Task: estimate the PBE0-D3(BJ)//ωB97X-D3(BJ) result for the unimolecular decomposition of TiOCl(g) to TiCl(g) and O(g) (remark: not checked against measurements).
Answer: dissociation energy at 0 K 6.74 eV

Task: estimate the PBE0-D3(BJ)//ωB97X-D3(BJ) result for the gas-phase dissociation As(iPr)Cl2 → AsCl2 + iPr (remark: not checked against measurements).
Answer: dissociation energy at 0 K 2.41 eV

Q: What does r²SCAN-D4//ωB97X-D3(BJ) give for Ge(NH$_{2}$)$_{2}$ → Ge(NH$_{2}$) + NH$_{2}$ (gas phase) (remark: not checked against measurements)?
A: The dissociation energy at 0 K is 3.44 eV.

Task: estimate the B2GP-PLYP-D3(BJ)//ωB97X-D3(BJ) result for V(SiH$_{3}$)Cl$_{3}$ → VCl$_{3}$ + SiH$_{3}$ (gas phase) (remark: not checked against measurements; spin-contaminated).
Answer: dissociation energy at 0 K 1.32 eV

Q: What does ωB97M-V//ωB97X-D3(BJ) give for the gas-phase dissociation InMe2(OSiH3) → InMe2 + SiH3O (remark: not checked against measurements)?
A: The dissociation energy at 0 K is 4.28 eV.

Task: estimate the ωB97M-V//ωB97X-D3(BJ) result for the gas-phase dissociation CoCp(PH3) → Co(PH3) + Cp (remark: not checked against measurements; a ground state's spin is unsure).
Answer: dissociation energy at 0 K 3.96 eV

Q: What does ωB97M-V//ωB97X-D3(BJ) give for the unimolecular decomposition of C$_{2}$H$_{6}$(g) to C$_{2}$H$_{5}$(g) and H(g) (parent molecule: ethane) (remark: not checked against measurements)?
A: The dissociation energy at 0 K is 4.27 eV.

Q: What does PBE0-D3(BJ)//ωB97X-D3(BJ) give for the gas-phase dissociation HfFCl2 → HfFCl + Cl (remark: not checked against measurements)?
A: The dissociation energy at 0 K is 5.26 eV.

Q: What does ωB97M-V//ωB97X-D3(BJ) give for the gas-phase dissociation BMe2(NMe3) → BMe2 + NMe3 (remark: not checked against measurements)?
A: The dissociation energy at 0 K is 1.00 eV.

Task: estimate the PBE0-D3(BJ)//ωB97X-D3(BJ) result for the gas-phase dissociation HfCpF2 → HfF2 + Cp (remark: not checked against measurements; the spin-orbit correction may lower a closed shell slightly too much).
Answer: dissociation energy at 0 K 4.44 eV

Task: estimate the B2GP-PLYP-D3(BJ)//ωB97X-D3(BJ) result for the gas-phase dissociation SbO(OH)2 → Sb(OH)2 + O (remark: not checked against measurements).
Answer: dissociation energy at 0 K 3.14 eV

Q: What does r²SCAN-D4//ωB97X-D3(BJ) give for Cu(NH$_{2}$)$_{2}$ → Cu(NH$_{2}$) + NH$_{2}$ (gas phase) (remark: not checked against measurements; the double hybrid and the other functionals disagree)?
A: The dissociation energy at 0 K is 3.12 eV.

Task: estimate the CCSD(T)//ωB97X-D3(BJ) result for the gas-phase dissociation MoEt → Mo + C2H5 (remark: not checked against measurements).
Answer: dissociation energy at 0 K 1.86 eV

Task: estimate the ωB97M-V//ωB97X-D3(BJ) result for the gas-phase dissociation PMe2(iPr) → PMe2 + iPr (remark: not checked against measurements).
Answer: dissociation energy at 0 K 2.92 eV

Q: What does B2GP-PLYP-D3(BJ)//ωB97X-D3(BJ) give for the gas-phase dissociation SnMe2(OH)2 → SnMe(OH)2 + CH3 (remark: not checked against measurements)?
A: The dissociation energy at 0 K is 2.84 eV.

Task: estimate the r²SCAN-D4//ωB97X-D3(BJ) result for the gas-phase dissociation SiCl2(NEtMe) → SiCl2 + NEtMe (remark: not checked against measurements).
Answer: dissociation energy at 0 K 2.31 eV